{"formula": "hydroxylated anatase TiO2(001) at a terminal OH coverage of 4.7 nm⁻²", "case": "Cl atom (in ClH2Si; bonded to Si) of the adsorbed product of the step O-H* + SiH2Cl2 → O-SiH2Cl* + HCl, coverage 0.78 per nm²", "xc": "r²SCAN ΔSCF on r²SCAN+rVV10 geometries", "remark": "its lab check passed, but had no case like this; the real surface's full reconstruction is left out; the product may have lower forms", "Cl 2p3/2 core-level binding energy (CLBE, from the surface's pre-adsorption vacuum level, aligned to one measured peak) [eV]": 205.11}
{"formula": "amorphous HfO2 with a surface fluorine density of 6.7 nm⁻²", "case": "Cl atom (bonded to B, and to Hf of the surface; Cl-B 1.87 Å, Cl-surface Hf 3.00 Å) of intact adsorbed BCl3, coverage 0.84 per nm²", "xc": "r²SCAN ΔSCF on r²SCAN+rVV10 geometries", "remark": "its lab check passed, but had no case like this; one small patch, and a learned potential made the glass; the surface is metastable, as it has a lower form", "Cl 2p3/2 core-level binding energy (CLBE, from the surface's pre-adsorption vacuum level, aligned to one measured peak) [eV]": 204.81}